Calculated properties

Task: estimate the HSE06 result for a (110)-oriented surface of Al₃CuRh₂ (P4/mmm) (8.3 Å slab).
Answer: electronic DOS in a window of about ±0.2 eV centered on the Fermi energy 0.369 states/eV per atom

Task: estimate the HSE06 result for a (110)-oriented slab of Cr₃V₅ (thickness ~8 Å, Ti replacing the outermost Cr atoms).
Answer: work function 4.74 eV

Task: estimate the v2-sregTM result for a (100)-oriented surface of Ca₂Ir₂Ni (Immm) (10.8 Å slab) (remark: doubtful).
Answer: electronic DOS in a window of about ±0.2 eV centered on the Fermi energy 0.759 states/eV per atom

Q: What does MGGAC give for a (001)-oriented surface of BaSe₂Te (C2/c) (3.6 Å slab)?
A: The ionization energy is 5.08 eV.

Q: What does mBEEF give for the (100) surface of Mg2LaInSi (I4mm) (6.6 Å film) (remark: doubtful: it includes the strain energy of another functional's geometry)?
A: The E_surf is 1.02 J/m^2.

Q: What does optPBE-vdW give for a (112̄0)-oriented surface of HfMgSc₂ (R3̄m) (11.1 Å slab)?
A: The work function is 3.39 eV.

Q: What does PET-OMAD-S+D3(BJ) (machine-learned potential) give for a neutral V_P center (site 3 of 3) in In₄NP₃ (P3m1) (relative to the pure elements, supercell of 32 atoms)?
A: The energy of formation is 1.75 eV.

Q: What does PBEsol give for a Sr_K center in ordered K₀.₂Na₀.₈I (Immm) (on 1 of 5 sublattice sites) (remark: doubtful)?
A: The ΔE_sub is 0.93 eV.

Q: What does r2SCAN+SOC give for a (100)-oriented surface of CaGe₂Rh₂ (P4/nmm) (8.4 Å slab)?
A: The work function is 4.03 eV.

Q: What does r2SCAN+D4 give for a neutral V_Ga center (site 1 of 4) in ordered In₀.₅Ga₀.₅As₀.₈₇₅Sb₀.₁₂₅ (Pm) (relative to the pure elements, supercell of 32 atoms) (remark: doubtful)?
A: The energy of formation is 2.63 eV.

Q: What does r2SCAN+SOC give for Au₄CaPt₂ (I4/mmm)?
A: The electronic DOS in a window of about ±0.4 eV centered on the Fermi energy is 0.426 states/eV per atom.

Task: estimate the LDA result for C₂GaO₂ScY₂ (P2/m).
Answer: calculated E_gap 0.37 eV